Simulation summary

According to r2SCAN+rVV10 shifted to the HSE06 gap, Ag1 F4 H1 (Cmcm) has a photon energy at which the direct absorption coefficient reaches 1 μm⁻¹ of 3.01 eV, a calculated absorption edge offset above Eg of 0.01 eV, a photon energy at which the direct absorption coefficient reaches 10 μm⁻¹ of 4.27 eV, an α_dir(589 nm) of 0.00 per μm and a η_max of an ideal 0.5 μm thick solar cell (direct transitions only) of 4.4 %. According to r2SCAN shifted to the HSE06 gap, F6 Mg1 Sr1 Zn1 (P-31c) has a photon energy at which the direct absorption coefficient reaches 1 μm⁻¹ of 8.93 eV, a calculated absorption edge offset above Eg of 1.06 eV, a photon energy at which the direct absorption coefficient reaches 10 μm⁻¹ of 9.38 eV, an α_dir(589 nm) of 0.00 per μm and a η_max of an ideal 0.5 μm thick solar cell (direct transitions only) of 0.0 %.